At the hybrid DFT (HSE06) level, interstitial Ar in Bi3SbTe6 (R-3m) (an ordered alloy) (remark: a lower state may be missing; the carriers may be the host's own; a charge may not be stable; the guest may have taken a host atom's site; a further charge may be stable; this method missed its lab check) shows a highest stable charge of 4 e.
According to DD-RSH-CAM, Rh on Ti's site in rhombohedral BaTiO3 (R3m) (remark: a charge may not be stable; the carriers may be the host's own; a further charge may be stable) has a highest stable charge of 3 e.
At the r²SCAN with HSE06 band edges level, Ni_Zn in Zn₇MgSe₈ (F-43m, no. 216) (ordered alloy, 24g Wyckoff site, 4-fold Se coordination, average bond length 2.46 Å) (remark: a further charge may be stable; this method missed its lab check) shows a highest stable charge of 1 e and a lowest stable charge of -1 e.
According to DD-RSH-CAM, Ba_Zr in ZrHfO₄ (P-1, no. 2) (ordered alloy) (remark: a further charge may be stable) has a highest stable charge of 4 e and a lowest stable charge of -2 e.
According to r²SCAN with HSE06 band edges, Au_Al in Al₃InAs₄ (P-43m, no. 215) (ordered alloy) (remark: a lower state may be missing; a further charge may be stable) has a highest stable charge of 1 e.
According to r²SCAN+rVV10 with HSE06 band edges, K_In in AlIn₃As₄ (P-43m, no. 215) (ordered alloy) (remark: a further charge may be stable) has a highest stable charge of 0.00 e and a lowest stable charge of -2 e.
According to r²SCAN with HSE06 band edges, Re_Al in YAG (Al₅Y₃O₁₂) (Ia-3d, no. 230) (Wyckoff 16a site, 6-fold coordinated by O, mean neighbour distance 1.92 Å) (remark: the carriers may be the host's own; a charge may not be stable) has a highest stable charge of 4 e.
According to hybrid DFT (HSE06), N on Te's site in rhombohedral Bi2Te3 (R-3m) (on the 6c site with 3 Bi + 2 Te neighbours at a mean 3.36 Å) (remark: this method missed its lab check) has a highest stable charge of 0.00 e and a lowest stable charge of -1 e.
According to r²SCAN with HSE06 band edges, W on Be's site in wurtzite BeO (P63mc) (remark: a further charge may be stable) has a highest stable charge of 4 e and a lowest stable charge of -4 e.
According to hybrid DFT (HSE06), Ir on Ga's site in zinc-blende GaP (F-43m) (remark: a charge may not be stable) has a highest stable charge of 2 e.
At the hybrid DFT (HSE06) level, Sn_Se in Zn₄SeS₃ (P-43m, no. 215) (ordered alloy) (remark: a further charge may be stable) shows a highest stable charge of 4 e and a lowest stable charge of -2 e.
According to r²SCAN with HSE06 band edges, Ir on C's site in Si2CN4 (Aea2) (remark: a charge may not be stable; the carriers may be the host's own; a further charge may be stable) has a highest stable charge of 2 e and a lowest stable charge of -4 e.
At the DD-RSH-CAM level, Bi_Dy in Dy₂O₃ (Ia-3, no. 206) (Wyckoff 8a site, 6-fold coordinated by O, mean neighbour distance 2.28 Å) (remark: a further charge may be stable) shows a highest stable charge of 2 e and a lowest stable charge of -2 e.
According to r²SCAN+rVV10 with HSE06 band edges, Cu_Mg in CdMg₃Te₄ (P-43m, no. 215) (ordered alloy) (remark: this method missed its lab check) has a highest stable charge of 1 e and a lowest stable charge of -1 e.
According to r²SCAN with HSE06 band edges, Gd_Mg in Al₂MgO₄ spinel (remark: a further charge may be stable; this method missed its lab check) has a highest stable charge of 1 e and a lowest stable charge of 0.00 e.
At the DD-RSH-CAM level, H_P in AlInP₂ (P-4m2, no. 115) shows a highest stable charge of 2 e.
According to hybrid DFT (HSE06), Cl_Sb in Al₄Sb₃As (P-43m, no. 215) (ordered alloy) has a highest stable charge of 2 e and a lowest stable charge of 0.00 e.
At the r²SCAN+rVV10 with HSE06 band edges level, Mn_Al in AlGaSb₂ (P-4m2, no. 115) (ordered alloy) (remark: a further charge may be stable; this method missed its lab check) shows a highest stable charge of 0.00 e and a lowest stable charge of -1 e.
At the r²SCAN+rVV10 with HSE06 band edges level, Zr on Mg's site in MgZnSe2 (P-4m2) (an ordered alloy) shows a highest stable charge of 2 e and a lowest stable charge of 0.00 e.
At the DD-RSH-CAM level, interstitial N in MgZn3Se4 (P-43m) (an ordered alloy) (remark: a lower state may be missing; a charge may not be stable; a further charge may be stable; the guest may have taken a host atom's site; this method missed its lab check) shows a highest stable charge of 3 e.
According to DD-RSH-CAM, Na_Ga in Al₇GaN₈ (Cm, no. 8) (ordered alloy) (remark: a further charge may be stable) has a highest stable charge of 1 e and a lowest stable charge of -2 e.
According to r²SCAN with HSE06 band edges, Cr_Zr in ZrPbO₃ (Pbam, no. 55) (remark: a further charge may be stable; this method missed its lab check) has a highest stable charge of 2 e.
At the hybrid DFT (HSE06) level, Rh_Ga in luzonite AlGa₃As₄ (P-43m, no. 215) (ordered alloy) (remark: a charge may not be stable) shows a highest stable charge of 2 e and a lowest stable charge of -2 e.
At the dielectric-dependent range-separated hybrid r²SCAN level, interstitial Ti inside the layer in free-standing monolayer TiS3 shows a highest stable charge of 2 e and a lowest stable charge of 0.00 e.